Simulation summary

* amorphous InGaZnO$_4$ quenched at 270 K/ps, O atom (bonded to 4 In; to 3 In without the defect; 2.78 Å from the defect) at an O vacancy holding two H (charge 0; as two H on metals; the missing O was bonded to 1 In, 1 Ga and 2 Zn; nearest metals Ga at 1.8 Å, Zn at 2.0 Å, In at 2.2 Å, Zn at 2.3 Å and In at 3.6 Å): r²SCAN (remark: not checked against measurements; a learned potential made the glass; with the core hole its sign may differ) initial-state O 1s core-level binding energy shift relative to the O average in the defect-free film -0.06 eV, defect-induced initial-state shift in the O 1s binding energy of the same atom 0.05 eV
* OH-terminated a-SiO$_2$, 4.1 OH/nm², etch step (*O)3Si(OH) + HF(g) + H2O(g) → (*O)3SiF + H2O(g) + H2O(g) (HF replacing OH, with H2O as the proton's relay), Si site with initial Si–O bond lengths of 1.59, 1.61, 1.64 and 1.65 Å, cell area 1.45 nm²: ωB97M-V//r2SCAN+rVV10 (remark: r2SCAN+rVV10 missed its lab check on barriers; one patch of a glass that a learned potential made; one site of one small amorphous model; the surface is metastable, as it has a lower form) E$_a$ from the adsorbed state 1.23 eV, transition state energy with respect to the separated reactants 0.03 eV, energy barrier of the back reaction from an intermediate 1.03 eV